Calculated properties

* Ti2VTa2C5 [R-3m]: DFT-PBE mean atomic volume 10.4 Å^3/atom